Simulation summary

ordered In₀.₅Al₀.₅Se (R3̄m) by optB88-vdW (remark: without LO-TO splitting) → maximum zone-center phonon frequency (no LO-TO splitting) 327 cm⁻¹
Ag₃Rh₃Cu₆Al₄ (Cm) by DFT (PBEsol) (remark: without LO-TO splitting) → maximum zone-center phonon frequency (no LO-TO splitting) 359 cm⁻¹